Computed values

formula  symmetry  case  method  remark  E_f [eV/atom]
orthorhombic Pb4SSe2Te  F222, orthorhombic  -  DFT (r2SCAN)  -  -0.60
tetragonal LaAgGe2Al  I-4m2, tetragonal  -  DFT-PBEsol  -  -0.50
hexagonal HfZrAsP  P-6m2, hexagonal  -  rSCAN  doubtful: it includes the strain energy of another functional's geometry  -1.45
orthorhombic Co2PdAl4  Imm2, orthorhombic  -  r2SCAN+rVV10  doubtful: it includes the strain energy of another functional's geometry  -0.29
tetragonal NiIn5  P4/mmm, tetragonal  -  DFT (r2SCAN)  -  0.00
triclinic PbTaNbO6  P-1, triclinic  P-1 configuration, 33% heteroatomic pairs  DFT (r2SCAN)  -  -2.70
tetragonal Ca2LiZn3Al4  P-4m2, tetragonal  -  r2SCAN+rVV10  -  -0.24
tetragonal BaAg2AlTe4  I-42m, tetragonal  -  DFT-PBEsol  -  -0.57
monoclinic Bi4SeSTe4  Pm, monoclinic  -  r2SCAN+rVV10  doubtful: it includes the strain energy of another functional's geometry  -0.30
AgMnSe2  R3m  -  OFR2  doubtful: it includes the strain energy of another functional's geometry  -0.37
rhombohedral Sc4PtNi2Ga  R-3m, rhombohedral  -  vdW-DF-cx  doubtful: it includes the strain energy of another functional's geometry  -0.72
trigonal SnTaSTe3  P3m1, trigonal  -  RPA@r2SCAN  -  -0.33
triclinic Zn2Pb2SbPAs2  P1, triclinic  -  DFT-PBEsol  -  0.06
rhombohedral NiCu5  R32, rhombohedral  -  r2SCAN+rVV10  -  0.03
rhombohedral ZnSc2Se4  R3m, rhombohedral  -  r2SCAN+D3(BJ)  -  -1.46
rhombohedral Ba2CuB2O6  R-3m, rhombohedral  -  SOGGA  -  -2.32